| formula | symmetry | case | functional | remark | top zone-centre optical mode [cm^-1] |
|---|---|---|---|---|---|
| LuWO<sub>4</sub> | P2/c | under biaxial strain of +1.6% in the (010) plane | DFT-PBEsol | without LO-TO splitting | 806 |